[r2SCAN] Si4SOSe6 (Cm) (remark: doubtful: it includes the strain energy of another functional's geometry): enthalpy of mixing ΔH_mix from the C2/m end members Si2SSe3 and Si2OSe3 = -6.068 meV per atom